Simulation summary

According to r2SCAN meta-GGA, cubic CaZr₃N₄ in Pm3̄m, #221 has a mass density of 6.19 g/cc, an E_hull (compound itself excluded from the hull) of 63 meV atom⁻¹, a cohesive energy of the solid of 6.59 eV atom⁻¹ and an electronic DOS g(E_F) of 0.20 per eV per atom. At the r2SCAN meta-GGA level, orthorhombic Sc₂ZrGe₃ in Cmcm, #63 shows a mean atomic volume of 18.9 A^3/atom. According to r2SCAN+rVV10, NaNbTe2 in P-6m2 has a mean atomic volume of 25.3 A^3/atom. At the HSE06 hybrid DFT level, Zn2SnSiN4 in Pmn21 shows a calculated minimum direct energy gap of 2.56 eV and a calculated E_g^SOC of 2.56 eV.